Computed values

VWS2Se2 (P-6m2) by PBE+D3(BJ) -> formation energy -0.77 eV per atom